Sc₄ZrN₄ (I4/m, #87) by phonons alone in r²SCAN, at 300 K -> mean free path of electrons at 300 K in r2SCAN, with any correction for spin-orbit coupling 8.7 nm, phonon-limited resistivity at 300 K in r2SCAN, with any correction for spin-orbit coupling 27.09 μΩ cm